NbVC2 (R-3m) (no spin) was studied in r2SCAN, where its B0 equals 310 GPa. Within r2SCAN, tetragonal Be2CuNi3Si2 (P-4m2) is found to have a B0 of 202 GPa. Within r2SCAN, hexagonal SnAuLu (P6_3mc) is found to have a B0 of 91 GPa. monoclinic ErB3O6 (P2_1) was studied in PBE, where its B0 equals 111 GPa. Within PBE, orthorhombic AlInO3 (Pnma) is found to have a B0 of 192 GPa. Within PBE, CeTaN3 (Pnma) is found to have a B0 of 228 GPa. trigonal ZrNiS2 (P3m1) was studied in r2SCAN, where its B0 equals 122 GPa. hexagonal IrB (P6_3/mmc) was studied in r2SCAN, where its B0 equals 335 GPa. Within r2SCAN+U, orthorhombic FeO2H (Fdd2) is found to have a B0 of 156 GPa. As measured, FeO2H (goethite, Pnma) has a bulk modulus of 140.3 GPa (298 K, fitted with K' = 4.6, diamond anvil cell XRD). Within r2SCAN, orthorhombic Ru2BP (Pmn2_1) is found to have a B0 of 266 GPa. Within r2SCAN, MoF3 (R-3c) is found to have a B0 of 21 GPa. Within r2SCAN, orthorhombic NiCoB (Fmmm) is found to have a B0 of 265 GPa. orthorhombic ZnAgTb (Pnma) was studied in PBE, where its B0 equals 69 GPa. monoclinic Li3SbO4 (P2/c) was studied in r2SCAN, where its B0 equals 98 GPa. DyIrSn (P-62m) was studied in r2SCAN, where its B0 equals 132 GPa. hexagonal GaInCa (P6_3/mmc) (spin-paired calculation) was studied in r2SCAN, where its B0 equals 40 GPa.